Computed values

According to r²SCAN, Ti3NbC (C2/m) has a permittivity at 633 nm (ε1) of 0.11 and a permittivity at 633 nm (ε2) of 22.
At the r²SCAN level, Cr3Nb2Si (R-3m, no. 166) shows a colour CIELAB (L*) of 82, a colour CIELAB (a*) of -1, a colour CIELAB (b*) of 1 and a colour CIELAB (C*) of 2.
According to r2SCAN+rVV10, Ga2ZnTe3S (P1, no. 1) has a field gradient Vzz (Zn) of 1.19 ×10²¹ V/m², a field gradient's asymmetry (Zn) of 0.99, a quadrupole coupling size (Zn) of 3.52 MHz, a highest NQR line (Zn) of 0.933 MHz, a field gradient Vzz (S) of -10.1 ×10²¹ V/m² and a field gradient's asymmetry (S) of 0.48.
According to r²SCAN, Zr4BN3 (Pm-3m) has a shear modulus of 159 GPa, a Young's modulus of 390 GPa, a Poisson ratio of 0.22, a density of 6.87 g/cm³, a hydrostatic bulk modulus of 234 GPa and a universal anisotropy index of 0.06.
According to r²SCAN, Al3Au5Sr (Cmcm, no. 63) has an interband ε2 (3 eV) of 8.5 and an interband ε2 (5 eV) of 5.0.
At the r²SCAN level, NbVRh (Imma) shows an interband ε2 (3 eV) of 21 and an interband ε2 (5 eV) of 12.
At the r²SCAN level, Zn2ScY2 (Immm, no. 71) shows a site moments (Y) of 0.14 μB and a site moments (Sc) of 0.22 μB.
At the r2SCAN shifted to the HSE06 gap level, Au2O6S (Pc, no. 7) shows a calculated onset above band gap of 0.11 eV, an onset of direct absorption at 10 per μm of 3.98 eV, a direct absorption at 589 nm of 0.00 per μm and an efficiency of an ideal solar cell 0.5 μm thick by direct absorption of 7.9 %.